Simulation summary

We ran r²SCAN+rVV10 on rescaled PBEsol geometries on adsorbed atomic O on the (110) surface of RuAl (space group Pm-3m) (unreconstructed, with the step along [1-11], on the vicinal (5 4 -1) surface with terraces 10.9 Å wide, one O per 10.3 Å of step, with O at the step, bonded to 1 Al of the step's edge, 1 Al of the terrace and 1 Ru of the step's edge) (remark: not checked against measurements; run without spin, though a magnetic state may lie lower) and found that its E − E(most stable terrace site) is 0.09 eV.